crystal & system & functional & remark & Pt 4f7/2 BE (vs. EF, one-point calibration to experiment) [eV] & EB(Pt 4f7/2) − EB(substrate Pt 4f7/2) [eV] \\
\hline
clean Pt(111) & surface Pt atom (bonded to 8 Pt, and to Al of the adsorbate; level with the adsorbate-free surface's top heavy atom; one of 3 alike) beside the adsorbed product of the step AlMe2* → AlMe* + Me* (earlier: AlMe3 monomer dissociates at its bond to Me), θ = 0.94 nm⁻² & PBEsol ΔSCF on r2SCAN+rVV10 geometries & its lab check passed, but had no case like this; one Me had left the Al atom beforehand, which the equation doesn't show; the program warned about the relaxation's electronic state; the product may have lower forms & 70.74 & -0.32 \\